Simulation summary

formula, space group, theory, remark, energy of mixing from Mg and Li in the P63/mmc structure [meV/atom]
Li2Mg, I4/mmm, vdW-DF-C09, doubtful: the cell and its end members may not have kept one structure, -40.46
Li5Mg, P-62m, DFT (r2SCAN), doubtful: it includes the strain energy of another functional's geometry, -14.42